Calculated properties

Au1 Hf4 N2 S1 (P-6m2) was studied in r2SCAN+SOC, where its computed band gap equals 0.00 eV. Within r2SCAN0, CsSiS3 (P-1) is found to have a computed band gap of 4.23 eV.